Calculated properties

According to r2SCAN, interstitial Hf in monoclinic HfO2 (P21/c) (net spin 0 μB at charge +2 and 1 μB at charge +1) (remark: a lower electronic state was found; the host also self-traps holes; such values missed their lab check) has a full width at half maximum of the emission band at 0 K for hole capture at charge +1 of 0.45 eV.
At the rev-vdW-DF2 level, CH3O adsorbed on Ru(0001) precovered with 1.9 (EtCp) per nm² (1.59 nm² cell) (remark: this method missed its lab check on clean surfaces; the clean surface's cell may differ in width) shows a weakening of adsorption relative to the clean surface (positive if weaker) of 0.16 eV.
According to ωB97X-D3(BJ), the transition state of the gas-phase protolysis MoO2Br2 + (CH3)3CNH2 → MoO2((CH3)3CNH)Br + HBr (singlet path) has an abs(ν<sub>imag</sub>) of 746 cm^-1 and a Σq_Hirshfeld (atoms of reactant 1) of -0.18 e.
At the LAK on r2SCAN geometries level, an O atom (bonded to 1 Ga and 2 Zn; 2.76 Å from the defect) at interstitial H (charge -1; as H on metal; nearest metals Zn at 1.7 Å, Zn at 1.7 Å, Zn at 2.8 Å, Ga at 2.8 Å and Zn at 3.1 Å) in amorphous Ga-Zn oxide (Ga:Zn = 1:2) (remark: such values missed their lab check; a learned potential made the glass; usually not the lowest form at this charge; the sign means little, as η is near 1) shows a ¹⁷O C_Q of 3.60 MHz.
According to optB88-vdW//rev-vdW-DF2, CH2 adsorbed on Si-terminated ZrSi2(021) (axes c < a < b) (remark: the same calculation in rev-vdW-DF2 missed its lab check) has an energy of formation from CH<sub>4</sub>(g) and H<sub>2</sub>(g) of 0.49 eV.
At the r2SCAN+rVV10 level, zinc and silicon co-doped zinc blende AlN, 25 at.% Zn and 25 at.% Si on the cation sublattice (zero stress, one Al<sub>24</sub>Zn<sub>12</sub>Si<sub>12</sub>N<sub>48</sub> special quasirandom structure (SQS)) shows an effective coordination number of nitrogen of 3.6 and an average bond length l<sub>av</sub> of N of 1.856 Å.
According to LDA, wurtzite GaN with 8.33% Zn and 8.33% Zr on the cation sublattice ((0001) growth plane, 0% biaxial strain, disorder represented by a single quasi-random Ga<sub>40</sub>Zn<sub>4</sub>Zr<sub>4</sub>N<sub>48</sub> supercell) (remark: the same calculation in r2SCAN+rVV10 missed its lab check) has an in-plane optical dielectric constant (perpendicular to c) of 6.11 and an ε<sub>∞</sub> parallel to c of 6.37.
According to HSE06, B on Si's site next to P on Si's site in beta-Si3N4 (P63/m) (charge +1, spin 1/2, about C1 symmetry, nucleus: B with 4 N at 1.56 to 1.71 Å, part of the defect, 1.71 Å from the atom with the most spin) (remark: in a test radical the isotropic part was over 25% off the all-electron value) has an isotropic component of the boron-11 hyperfine interaction of -14.6 MHz and a dipolar hyperfine coupling T of ¹¹B (A∥ = a<sub>iso</sub> + 2T) of 1.75 MHz.
According to RPBE ΔSCF on r2SCAN+rVV10 geometries, an S atom (bonded to H and C, and to 2 W of the surface) of intact adsorbed MeSH on pristine W(110) (areal coverage of 0.88 per square nanometer) (remark: not checked against measurements; at best metastable, as a reacted form is lower) has a core-level S 2p3/2 binding-energy shift (relative to S bonded to H and C in gaseous MeSH, after adding the adsorbate-free surface's work function) of -0.58 eV.
At the scalar-relativistic MP2 level, the isolated neutral Sr–La diatomic system (lowest state found, impact parameter b = 0, vs. E<sub>cm</sub>) (remark: not checked against measurements; less sure, as one determinant describes the pair poorly) shows a turning-point distance for a collision energy of 1 eV of 2.757 Å, a turning-point distance for a collision energy of 3 eV of 2.277 Å and a turning-point distance for a collision energy of 3000 eV of 0.500 Å.
According to RPBE//rev-vdW-DF2, the reaction cyclo[C(CCH)CCHCHCH]* → cyclo[C(CC)CCHCHCH]* + H* on Al/Co-terminated CoAl(110) (remark: not checked against measurements) has a ΔE of reaction with adsorbates at infinite separation of 0.23 eV.
At the optB88-vdW//rev-vdW-DF2 level, the elementary step MoONCl* → MoON* + Cl* on β-Mo<sub>2</sub>N(001) (Mo/N termination) (remark: the same calculation in rev-vdW-DF2 missed its lab check) shows an E<sub>TS</sub> − E<sub>IS</sub>, with the adsorbed reactant as initial state of 0.55 eV.
At the HSE06 (partly with r2SCAN force constants) + T-matrix and Boltzmann transport level, Mo on C's site in C (Fd-3m) (charge +1, 1 unpaired electron, no free-carrier scattering) (remark: the same calculation in r2SCAN missed its lab check on dopants that give free carriers; leaves out scattering by the defect's spin or reorientation; rough, as it's largely extrapolated to long waves; rough, as its electronic state depends on the k-points) shows a κ<sub>lat</sub>(300 K) at a defect concentration of 1×10²¹ cm⁻³ of 61.5 W m⁻¹ K⁻¹.
At the transition-state theory on HSE06-D3(BJ)//r2SCAN+rVV10 level, the reaction Mo(NMe2)4 → Mo(NMe2)3* + NMe2* (with one of the surface's OH pulled off it and onto the Mo in the product's settled form, so that the unit has no bond to the surface; Mo(NMe2)4 = tetrakis(dimethylamido)molybdenum) on amorphous Al<sub>2</sub>O<sub>3</sub> surface with an OH density of 7.2 nm⁻² (1.11 nm² supercell, gas pressure 10 Pa) (remark: r2SCAN+rVV10 missed its lab check on sticking probabilities; a higher saddle may lie on the way; a lower, reacted state exists; a product has no bond to the surface, and might desorb; a structure isn't fully relaxed; crowded by its periodic images; one patch of a glass that a learned potential made; other bonds change too; the product can fall back, so it assumes a further step that takes 1 s; the slab has a lower form; with estimated vibrations) shows a log10 of the net turnover frequency in s⁻¹ at 150 °C, neglecting competing reactions of -9.6, a log10 of the net turnover frequency in s⁻¹ at 250 °C, neglecting competing reactions of -11.2, a log10 of the net turnover frequency in s⁻¹ at 350 °C, neglecting competing reactions of -12.4 and a log10 of the net turnover frequency in s⁻¹ at 450 °C, neglecting competing reactions of -13.2.
According to RPBE//rev-vdW-DF2, the reaction Al(CH3)2Cl* → Al(CH3)2* + Cl* on Al-terminated θ-CuAl2(001) precovered with 15.7 Al per nm² (A = 1.46 nm²) (remark: this method puts whole depositions too far uphill; the surface itself rearranges) has a ΔE of reaction with adsorbates at infinite separation of -0.14 eV.
At the rev-vdW-DF2//r2SCAN+rVV10 level, the etch step (*O)SiF3 + HF(g) + HF(g) → *OH + HF(g) + SiF4(g) (HF breaking the last Si-O back bond, with a second HF as the proton's relay; once the site has reacted with 1 HF) on α-quartz SiO<sub>2</sub>(0001) with a surface F density of 9.7 nm⁻² (in-plane cell area of 1.44 nm²) (remark: r2SCAN+rVV10 missed its lab check on barriers; a higher saddle may lie on the way; the saddle covers only a later part of the step; the saddle covers only part of the step) shows a reverse activation energy relative to the adsorbed products of 1.77 eV.
At the r2SCAN level, an In atom (bonded to 5 O at 2.08 to 2.28 Å) in a-InGaZnO (In:Ga:Zn = 2:1:1) (pristine structure from quench run 1) (remark: such values missed their lab check, which had only other elements; a learned potential made the glass; the sign means little, as η is near 1) shows a C_Q(¹¹⁵In) of 141 MHz and an EFG asymmetry parameter η of 0.91.
At the rev-vdW-DF2 level, the elementary step SiC* → C* + Si* on NiAl(110) (Al/Ni-terminated) shows a r(C···Si) of the scissile bond in the transition structure of 2.83 Å, a magnitude of the imaginary frequency at the transition state in the rigid-slab approximation of 26 cm^-1, a net QTAIM charge on the adsorbate in the transition state of -2.20 e and a ΔE<sub>ZPE</sub>‡ for the forward reaction of -0.01 eV.
At the rev-vdW-DF2//r2SCAN+rVV10 level, the reaction Mn(acac)* + Cl* → Mn vacancy + MnCl(acac)(g) at a top Mn atom (originally bonded to 5 Cl) on MnCl2(10-14) (1.58 nm² cell) (remark: not checked against measurements) shows an energy cost of releasing the etch product from the surface into the gas phase of 1.97 eV.
At the LC-ωPBE-D3(BJ)/SMD//B3LYP-D4 level, the aqueous cleavage of the Ge-O bond of GeH2(GeH3)-OH (a cluster model of germanium) by HF2⁻ (3 further explicit waters, etchant at 1 mol/L, associative path) (remark: this method missed its lab check; the change with temperature is unreliable; rough, as its top isn't a saddle) shows a base-10 logarithm of the per-bond Eyring rate in s⁻¹ at 80 °C and an etchant concentration of 1 mol L⁻¹ of 3.3.
According to r2SCAN+rVV10, N2 on Te's site in free-standing monolayer 2H-MoTe2 (remark: not checked against measurements) has a formation energy of the neutral defect relative to gas-phase N<sub>2</sub> and solid Te of 2.42 eV.
According to r2SCAN+rVV10, one adsorbed Au atom on an Ir(111) substrate (remark: this method missed its lab check on barriers) has a hopping diffusion barrier E<sub>hop</sub> along the lowest-barrier direction of 0.172 eV.
According to r2SCAN, the Ta-O pair (Ta on Al's site and interstitial O) in Al (Fm-3m) (supercell with 108 lattice sites) (remark: not checked against measurements; the interaction reaches far, so further shells and periodic images may matter) has a binding energy E<sub>b</sub> in the most energetically favorable arrangement identified (positive values indicate attraction) of 0.084 eV.
According to HSE06, an O vacancy (charge +1; the missing O was bonded to 3 In and 1 Ga; nearest metals In at 2.1 Å, In at 2.2 Å, In at 2.3 Å, Ga at 2.3 Å and Ga at 3.3 Å) in amorphous InGaZnO4 (remark: not checked against measurements; a learned potential made the glass; it may ionize in a larger cell) has an energy of charge state q minus the mean energy of states q−1 and q+1 (q is never stable when positive) of 0.31 eV.
According to harmonic transition-state theory on RPBE//rev-vdW-DF2, CH<sub>3</sub>CHCHCH<sub>2</sub>* → CH<sub>2</sub>CHCHCH<sub>2</sub>* + H* on Rh(211) has a decadic logarithm of the forward rate coefficient in s⁻¹ at 200 °C of 10.1, a decadic logarithm of the forward rate coefficient in s⁻¹ at 300 °C of 10.5, a decadic logarithm of the forward rate coefficient in s⁻¹ at 400 °C of 10.8 and a base-10 logarithm of the per-site reverse rate constant in s⁻¹ at 300 °C and unit coverages of 7.9.
According to r2SCAN, WSi<sub>2</sub> (I4/mmm) (C11b-type, under equal biaxial tensile strains in (100), zero stress normal to the plane) (remark: past the first instability in r2SCAN) has a ρv² of the softest acoustic branch as q → 0 (ε<sub>biaxial</sub> = 10%) of 50.3 GPa.
According to r2SCAN-D4//PBE0-D3(BJ), the gas-phase reaction NbH(NMe2)4 → Nb(NMe2)3 + HNMe2 (remark: not checked against measurements) has a ΔrH(298 K) of 171.2 kJ/mol.
According to HSE06, a Si atom (bonded to 4 O at 1.61 to 1.63 Å; 1.9 Å into the amorphous SiO2 from the Si0.5Ge0.5/SiO2 interface at the channel's upper face) in a stack of HfO2/SiO2 on Si0.5Ge0.5(001) strained to Si (remark: one small model of the interface; the alloy is an ordered stand-in) has a ground-state intrinsic atomic orbital (IAO) charge on the silicon atom of 1.83 e.
At the LC-ωPBE-D3(BJ)/SMD//B3LYP-D4 level, the Si-N bond-breaking reaction in wet etching of silicon nitride by aqueous HF plus H<sub>3</sub>O⁺ (cluster model Si(NHSiH<sub>3</sub>)<sub>2</sub>F-NHSiH<sub>3</sub>) (3 additional explicit water molecules, 1 M preassociated etchant, alternative associative pathway, not the lowest path found) (remark: this method missed its lab check; ωB97M-V's Si-N barriers are far below those from measured etch rates) shows a Gibbs free energy barrier at 25 °C (largest rise from the reactants or any preceding minimum) of 43.8 kJ/mol.
According to r2SCAN with HSE06 band edges + a polaron self-interaction correction, Mg substituting for Zr (Mg<sub>Zr</sub>) in ordered Hf<sub>0.5</sub>Zr<sub>0.5</sub>O<sub>2</sub> (P-1) (ordered alloy, under the most favorable growth conditions for the defect, Δμ_Mg = -4.85 eV and Δμ_Zr = -9.04 eV relative to the elemental phases) (remark: not checked against measurements) has a formation energy (charge -1, Fermi level at VBM) of 4.40 eV.
At the r2SCAN+rVV10 level, a shorted PbTiO<sub>3</sub> FeCAP (P4mm phase, (001) orientation) with SrO-terminated SrVO<sub>3</sub>(001) on both sides (17 cation planes thick, ending in TiO2, cubic perovskite SrVO3 strained to fit the film, abrupt single-domain model, planes counted from the interface that the polarization points away from) (remark: not checked against measurements) shows a PDOS of cation plane 1 at the Fermi level of 0.0065 per eV per cation, a PDOS of cation plane 2 at the Fermi level of 0.00027 per eV per cation, a PDOS of cation plane 3 at the Fermi level of 0.00019 per eV per cation, a PDOS of cation plane 4 at the Fermi level of 1.3e-05 per eV per cation, a PDOS of cation plane 5 at the Fermi level of 8.9e-06 per eV per cation and a PDOS of cation plane 6 at the Fermi level of 6.5e-06 per eV per cation.
At the one-shot HSE06 on r2SCAN+rVV10 orbitals and geometries level, a free-standing (111) slab of nonpolar orthorhombic (Pbcn) ZrO<sub>2</sub> with 5 cation layers (Miller indices referred to a 5.0 × 5.6 × 5.2 Å cell, 4 H<sub>2</sub>O adsorbed per 48 Å² surface cell on each side) (remark: not checked against measurements; the Pbcn crystal isn't quite a minimum; some molecules are loosely bound and turn easily; sensitive to the arrangement of H; the k-mesh can miss a band edge) shows a χ (bulk CBM, two-surface average) of 1.60 eV.